dangling bond on a silicon atom with two Si and one O nearest neighbors, in the vicinity of the Al2O3/Si(001) interface, 0.6 Å into the Si from interface 1, the upper (001) face of Si against Al2O3, total charge 0, reaction: Si• + H2S → Si-SH + H by LC-ωPBE (remark: one path at one site in one model; the bonds that change differ from those named; the released atom ends up bonded, not free; only one step of a longer route, starting from an intermediate; not checked against measurements) -> saddle-point energy relative to the neutral dangling bond and H2S at infinite separation 1.49 eV, relative energy of the final state (zero: separated neutral dangling bond and H2S gas molecule) 1.04 eV
surface-hydroxylated m-HfO2(001) (7.6 OH_br/nm²), surface Hf atom (bonded to 6 O, and to O of the adsorbate; 1.1 Å below the adsorbate-free surface's top heavy atom) beside intact adsorbed MoO2Cl2, adsorbed at a surface density of 0.95 × 10¹⁴ per cm² by HSE06 ΔSCF on r2SCAN+rVV10 geometries (remark: its lab check passed, but had no case like this; its calibration, in a metal, may not carry over; less sure for a transition metal in a compound) -> Hf 4f7/2 BE (vs. E_vac of the adsorbate-free surface, one-point calibration to experiment) 21.79 eV
substitutional boron on an tungsten site in a-W36Si14N50, avg. over sites by PBEsol on r2SCAN geometries (remark: not checked against measurements; a learned potential made the glass) -> substitutional formation energy referenced to bulk B and bulk W 0.14 eV
AsGa (space group F-43m), (110) cleavage with H occupying interstitial sites on the fracture plane, 4.4 H nm⁻² = 1 H per 2D primitive cell, cell charge q = 0, layer spacing d = 2.00 Å at the cut, both sides (Ga + As)-terminated by r2SCAN+rVV10 on r2SCAN geometries (remark: not checked against measurements; the guests' form in the crystal is probably only metastable) -> segregation energy per H atom from the bulk to the relaxed fracture surface (negative for an embrittler) -1.26 eV, relative change in relaxed cleavage energy compared with the pristine crystal -52.1 %, relaxed W_sep (total for the two surfaces) 0.815 J/m^2
HF-adsorbed hydroxylated hexagonal La2O3(0001) (5.0 HF nm⁻², rearranged OH termination), 1.20 nm² supercell by rev-vdW-DF2//r2SCAN+rVV10 (remark: a rebuilt layer, which a real surface needn't reach) -> change in vacuum level on surface modification, aligned to the potential in the slab interior 0.83 eV
amorphous Ga-Zn oxide (Ga:Zn = 1:5), O atom (neighbours Zn at 1.88 Å (which has 4 O), Zn at 1.89 Å (3 O), Zn at 1.95 Å (4 O), Zn at 2.09 Å (5 O); 2.82 Å from the defect) at interstitial H (charge -1; as H on metal; nearest metals Zn at 1.6 Å, Zn at 1.8 Å, Zn at 3.0 Å, Zn at 3.0 Å and Zn at 3.2 Å) by HSE06 ΔSCF on r2SCAN geometries (remark: not checked against measurements; a learned potential made the glass; usually not the lowest form at this charge; without the cell's charged background, about 0.2 eV higher per unit of positive charge) -> O 1s XPS binding energy shift vs. the mean over O atoms in the defect-free film -0.44 eV
unfunctionalized RuAl(110), ordered monolayer of the thiol C6H5F9S (R-SH → RS* + ½ H2, R = 1H,1H,2H,2H-perfluorohexyl), surface density 2.28 molecules per nm², 2 in each cell by BEEF-vdW on rev-vdW-DF2 geometries (remark: this kind of calculation missed its lab check; r2SCAN+rVV10's magnetism here may be an artefact; such changes were mostly too negative) -> ΔΦ 0.06 eV
Os (space group P63/mmc), unsupported (0001) film with a thickness of 0.65 nm, made, 3-atomic-layer slab, ordered O adsorption on the top side at a coverage of 7.7 × 10¹⁴ atoms/cm² by RPBE on rescaled r2SCAN geometries -> N(EF) per atom of the conductor 0.840 states/(eV atom)
O on C's site near the interface of nitrided SiO2 on the polar faces of 4H-SiC, Si-face 4H-SiC(0001)/nitrided SiO2 interface 1, 6.8 Å on the 4H-SiC side by DFT-HSE06 (remark: one site in one model; shallow levels aren't counted) -> equilibrium defect charge at EF − EV = 0, referenced to the 4H-SiC valence band 2 e, stable charge state for EF at the 4H-SiC conduction band minimum 0.00 e
Si:Ti (Fd-3m, 3.12 at.% substitutional, N_Ti = 1.5×10²¹ cm⁻³), periodically doped with neutral impurities, r2SCAN cell parameters from before doping, excluding SOC by TASK on r2SCAN geometries (remark: the same calculation in HSE06 missed its lab check; other states lie between the host-like edges) -> calculated energy gap change due to doping, between the band edges of host character 0.016 eV
RuSi (space group Pm-3m), titanium diffusion via vacancies, on the Si sublattice, in a pair with one Si vacancy by DFT-r2SCAN (remark: not checked against measurements) -> solute–vacancy binding energy (positive = attractive) 0.05 eV
surface reaction AlBrI* → AlI* + Br* on aluminum-terminated D023-ZrAl3(110) by RPBE//rev-vdW-DF2 (remark: this method puts whole depositions too far uphill) -> reaction energy E_rxn, non-interacting separate adsorbates 0.02 eV
solid Zr(C11H19O4)2(NMe2)2 (C11H19O4 has SMILES CC(C)(C)OC(=O)C=C([O-])OC(C)(C)C), hypothetical molecular crystal isostructural with its titanium counterpart, space group P-1, 4 formula units per primitive cell by r2SCAN+rVV10//rev-vdW-DF2 (remark: the same calculation in rev-vdW-DF2 missed its lab check on differences between like compounds) -> static sublimation energy without vibrational contributions 146.4 kJ/mol, heat of sublimation at 298 K (approximated as static energy − 2RT) 141.5 kJ/mol
diffusion of the pair of substitutional Sb and a vacancy on Si sites along the (101) twin boundary in C54 TiSi2, with a the shortest axis and c the longest by RPBE (remark: not checked against measurements) -> defect formation energy at the boundary minus that of the same defect in bulk TiSi2 -1.02 eV
amorphous oxide with a metal composition of In:Ga:Zn = 1:1:4, O atom (bonded to 2 In and 2 Zn; 3.98 Å from the defect) at interstitial H (charge -1; as H on metal; nearest metals Zn at 1.8 Å, Ga at 1.8 Å, Zn at 2.2 Å, Zn at 2.5 Å and Zn at 2.7 Å) by DFT-r2SCAN (remark: such values missed their lab check; a learned potential made the glass; usually not the lowest form at this charge) -> C_Q (e²qQ/h) of ¹⁷O 2.38 MHz, ηQ 0.58
first intermediate of F⁻ attack on the Ge-O bond of the GeO2 cluster model Ge(OGeH3)2(OH)-OGeH3 in aqueous solution, 3 further explicit waters, etchant at 1 mol/L, associative path; at this point: adduct by ωB97M-V/SMD//B3LYP-D4 -> Ge-O WBO (bond to leaving group) 0.69, IAO-derived charge of the germanium center 1.71 e, net atomic charge of the leaving O from IAO population analysis -0.92 e, WBI of the newly formed Ge–F bond 0.41
Ge(100)-(2×1), with one F on each dimer atom, etch step (*Ge)2(*GeF)GeF + HF(g) → (*Ge)2GeF2 + *GeHF (HF breaking the Ge-Ge dimer bond), 1.28 nm² cell by r2SCAN+rVV10 (remark: not checked against measurements) -> reactant adsorption energy (negative if bound) -0.58 eV
hydroxylated (101) face of α-cristobalite SiO2 with 4.9 OH nm⁻² present as single silanols, band of the Si-O stretch of OH bonded to Al and Si (mixed with the Al-O stretch of OH bonded to Al; one mode per cell) at the reacting site after the step Al-O-H* + Hf(NMe2)4 → Al-O-Hf(NMe2)3* + HNMe2 (earlier: AlMe3 monomer binds at O-H and loses Me as CH4, then H2O replaces the grafted group's Me with OH, releasing CH4 (twice)), 1.6 nm² surface cell by r2SCAN+rVV10 (remark: the product may have lower forms) -> ⟨d⟩ of the stretching bonds 1.696 Å, Cartesian force constant of the bonded pair projected onto the bond axis 16.5 eV/Å²
wurtzite AlN (space group P63mc), Ti on Al's site next to Zn on Al's site, in its lowest form at each charge by DFT-HSE06 (remark: not checked against measurements) -> defect relaxation volume for q = 0 6.3 Å3, formation energy sensitivity to equibiaxial tensile strain in the (001) plane for the defect with charge 0, ∂E_form/∂ε -155 meV/%, formation energy change per unit tensile strain under [100] uniaxial stress, defect charge 0 -55 meV/%
amorphous In-Ga-O with In:Ga = 1:2, O atom (bonded to 3 In and 1 Ga; 3.16 Å from the defect) at an O vacancy holding one H (charge +1; as H on metal; the missing O was bonded to 2 Ga; nearest metals Ga at 1.8 Å, Ga at 2.0 Å, Ga at 2.7 Å, In at 3.3 Å and In at 3.6 Å) by DFT-r2SCAN (remark: such values missed their lab check; a learned potential made the glass) -> C_Q (e²qQ/h) of ¹⁷O 1.42 MHz, ηQ 0.81
amorphous oxide with a metal composition of In:Ga:Zn = 2:1:3, Ga atom (bonded to 4 O; 3.95 Å from the defect) at an O vacancy with two H 3.6 and 3.9 Å away (charge +2; as one H on metal and a hydroxyl; the missing O was bonded to 1 In and 3 Zn; the metals nearest to the vacant site are Zn at 1.7 Å, Zn at 2.2 Å, Zn at 2.2 Å, In at 2.5 Å and Zn at 3.0 Å) by LAK on r2SCAN geometries (remark: such values missed their lab check; a learned potential made the glass) -> nuclear quadrupole coupling constant C_Q of ⁷¹Ga 19.9 MHz
Cu(acac)2 adsorbed on Al-terminated θ-CuAl2(001) precovered with 5.5 C2H5 per nm², 1.83 nm² cell, acac: acetylacetonate by RPBE//rev-vdW-DF2 (remark: the same calculation in rev-vdW-DF2 missed its lab check on clean surfaces; the surface itself rearranges; the layer rearranges into a higher form than its reference, and a lower one may exist; an adsorbed state may be short-lived; it may split as it lands; the clean surface was searched harder than the layer) -> weakening of adsorption relative to the clean surface (positive if weaker) 6.06 eV
hydroxylated anatase TiO2(001), OH_t density = 4.7 nm⁻² (t = terminal), reaction O-H* + SiH2(NEt2)2 → O-SiH2(NEt2)* + HNEt2 (first ligand exchange), 1.28 nm² supercell by HSE06-D3(BJ)//r2SCAN+rVV10 (remark: r2SCAN+rVV10 missed its lab check on barriers; a barrierless path may exist; a higher saddle may lie on the way; the saddle covers only a later part of the step; the saddle covers only part of the step) -> activation energy of the reverse reaction starting from the adsorbed products 0.66 eV
bare Pt(111) surface, surface Pt atom (bonded to H and 9 Pt, and to Ge of the adsorbate; 0.1 Å above the adsorbate-free surface's top heavy atom; one of 3 alike) beside reacted GeH4 (split into GeH (on Pt) and 3 × H (on Pt)), adsorbed at a surface density of 0.94 × 10¹⁴ per cm² by RPBE ΔSCF on r2SCAN+rVV10 geometries (remark: its lab check passed, but had no case like this; other products may be lower) -> binding energy of the Pt 4f7/2 photoemission line (zero at the Fermi level, calibrated using one measured line) 71.50 eV, Pt 4f7/2 CLS relative to the substrate component 0.44 eV
conversion of Si(OH)3(N(CH3)(SiH3)) and H2O into SiH3(NHCH3) and Si(OH)4 in water, 1 M undissociated species in pure water, implicit solvent only by ωB97M-V/C-PCM//B3LYP-D4 (remark: checked against only a few measurements) -> ΔG at 25 °C -47.3 kJ/mol
acidic In–P hydrolysis (cluster: In(OH)2(H2O)-PH2, model for: InP, etchant: aq. H3O⁺), microsolvated by 3 additional H2O, c(etchant) = 1 mol/L, bond hydrolysis by LC-ωPBE-D3(BJ)/SMD//B3LYP-D4 (remark: this method missed its lab check; the change with temperature is unreliable; the metal has fewer neighbors than in many solids, so may react far more easily than its film; the metal may hold too few waters; ωB97M-V's barriers on metals are below measured ones) -> log10 of the Eyring rate constant per bond (s⁻¹) at 80 °C and 1 M etchant 2.7, log10 of the Eyring rate constant per bond (s⁻¹) at 160 °C and 1 M etchant 4.7
zircon (O4SiZr), aluminum–vacancy defect pair (Al_Si–V_O), charge 0, spin 1/2, about Cs symmetry, nucleus: Zr with 8 O at 2.12 to 2.28 Å, 3.63 Å from the atom with the most spin by DFT-HSE06 (remark: the isotropic part is numerically unsure by about 3 MHz; the isotropic part lacks core polarization) -> A(⁹¹Zr) principal value (smallest in magnitude) -12.7 MHz, intermediate-magnitude principal value of the ⁹¹Zr hyperfine tensor -12.8 MHz, ⁹¹Zr principal hyperfine coupling constant of largest magnitude -17.5 MHz
Al3Sc (space group Pm-3m), randomly placed Ni atoms on Al sites, 12.0 per 100 lattice sites, or 16% of the Al sites by DFT-PBEsol -> minimum Ni–Ni nearest-neighbor distance 2.74 Å, d_min(Ni–Sc) 2.58 Å, d_min(Ni–Al) 2.51 Å, minimum Sc–Sc nearest-neighbor distance 3.65 Å, d_min(Sc–Al) 2.71 Å, minimum Al–Al nearest-neighbor distance 2.67 Å
structurally distorted (100)-oriented cubic TaN with a bare surface, surface Ta atom (bonded to 5 N, and to Ge of the adsorbate; 0.6 Å below the adsorbate-free surface's top heavy atom) beside reacted GeCl4 (split into Cl2Ge (on Ta) and 2 × Cl (on Ta)), adsorbed at a surface density of 0.65 × 10¹⁴ per cm² by RPBE ΔSCF on r2SCAN+rVV10 geometries (remark: its lab check passed, but had no case like this; the thin slab distorts; the surface is metastable, as it has a lower form; the slab is probably too thin, so it may be 0.4 eV off; its calibration, in a metal, may not carry over; other products may be lower) -> binding energy of the Ta 4f7/2 photoemission line (zero at the Fermi level, calibrated using one measured line) 23.34 eV
Al diffusion along the Σ17 (530)[001] symmetric tilt grain boundary in bcc Mo by DFT-r2SCAN (remark: this method missed its lab check) -> segregation energy, E_seg, with respect to the most stable bulk site in Mo (negative for attraction) -0.15 eV
loss of one H atom from adsorbed CH3N(CH3)CH2CH2NCH3 to the surface, forming CH3N(CH3)CH2CHNCH3* and H*, on Al-terminated Ni2Al3(10-11) by harmonic transition-state theory on rev-vdW-DF2 (remark: this method missed its lab check on barriers) -> log10 of the forward rate constant in s⁻¹ at 200 °C 0.7, log10 of the forward rate constant in s⁻¹ at 300 °C 3.1, log10 of the forward rate constant in s⁻¹ at 400 °C 4.7, common logarithm of the rate constant of the back reaction in s⁻¹ per site, at 300 °C and unit coverages -0.7
amorphous oxide with a metal composition of In:Ga:Zn = 1:1:2, O atom (bonded to 1 Ga and 2 Zn at 1.80 to 1.93 Å), defect-free, melt-quenched sample 7 by HSE06 on r2SCAN geometries (remark: such values missed their lab check; a learned potential made the glass) -> C_Q (e²qQ/h) of ¹⁷O -4.63 MHz